Calculated properties

[r2SCAN + SOC] La2MgMnO6 (R-3): orbital moments (spins along [−0.17 0.22 1], Mn) = -0.014 μB, orbital moments (spins along [0.84 1 −0.01], Mn) = -0.012 μB
[r2SCAN + SOC] FePd4Ag (Pmmm): orbital moments (spins along c, Fe) = 0.071 μB, orbital moments (spins along b, Fe) = 0.062 μB